DFT results

When Cd on Ga's site next to a vacancy of N in wurtzite GaN in P63mc (charge +1, spin 1/2, about Cs symmetry, nucleus: Ga with 4 N at 1.93 to 1.99 Å, 6.23 Å from the atom with the most spin, mean of 2 alike) is calculated with r2SCAN on HSE06 geometries (remark: this charge is never the stable one), the C_Q(⁶⁹Ga) is 12.4 MHz and the Voronoi spin population of the atom is 0.004 electrons.
When the (Ti_Ga–Ge_Ga) defect complex in β-gallium oxide in #12 (charge +1, spin 1/2, on the Ga site with 4 O at a mean 1.84 Å and the Ga site with 6 O at a mean 2.00 Å, about C1 symmetry, nucleus: Ga with 4 O at 1.82 to 1.88 Å, 3.32 Å from the atom with the most spin) is calculated with HSE06, the C_Q(⁶⁹Ga) is 24.5 MHz, the asymmetry parameter η is 0.79, the Voronoi spin population of the atom is 0.003 electrons, the l = 0 projected spin population in the atom's PAW sphere is 0.002 electrons and the l = 1 component of the spin population in the atom's PAW sphere is 0.001 electrons.